First-principles data

Within HSE06 (partly with r2SCAN force constants) + T-matrix and Boltzmann transport, Sb at the C position (Sb_C) in 4H-SiC (4H, hex. C site, net charge +1, 1E+20 defects/cc, excl. free-carrier scattering) (remark: the same calculation in r2SCAN missed its lab check on dopants that give free carriers; from a small supercell, whose images affect the defect strongly) is found to have an average inverse relaxation time for phonon-defect scattering at 2 THz (mass term only) of 1.4 ns⁻¹, an average inverse relaxation time for phonon-defect scattering at 3 THz (mass term only) of 12 ns⁻¹, an average inverse relaxation time for phonon-defect scattering at 4 THz (mass term only) of 87 ns⁻¹, an average inverse relaxation time for phonon-defect scattering at 6 THz (mass term only) of 290 ns⁻¹, an average inverse relaxation time for phonon-defect scattering at 8 THz (mass term only) of 78 ns⁻¹ and an average inverse relaxation time for phonon-defect scattering at 12 THz (mass term only) of 75 ns⁻¹.